{"compound": "Li2GaF5", "space_group": "P4/mmm", "method": "PET-MAD-S 1.6 (machine-learned potential)", "remark": "doubtful: the cell is unstable against strain in DFT", "single-crystal elastic constant C11 [GPa]": 73.38, "single-crystal elastic constant C12 [GPa]": 4.29, "single-crystal elastic constant C13 [GPa]": 7.87, "single-crystal elastic constant C33 [GPa]": 170.7, "single-crystal elastic constant C44 [GPa]": -83.38}